Simulation summary

Q: What does MACE-MPA-0 (machine-learned potential) give for YLuGe2O7 [C2]?
A: The ΔE_f is -2.80 eV per atom.